Q: What does r2SCAN ΔSCF on r2SCAN+rVV10 geometries give for a surface Co atom (bonded to 9 Co, and to 2 C of the adsorbate; 0.3 Å above the adsorbate-free surface's top heavy atom) beside intact adsorbed CoCp(CO)2 on clean Co(0001) surface (coverage 1.19 × 10¹⁴ cm⁻²) (remark: its lab check passed, but had no case like this; about the mean of a spin-split line)?
A: The ΔE$_{B}$(Co 2p3/2) relative to the substrate line is -0.11 eV, the initial-state Co 2p3/2 chemical shift referenced to the substrate signal is -0.17 eV and the final-state component of the Co 2p3/2 CLS (referenced to the substrate line) is 0.06 eV.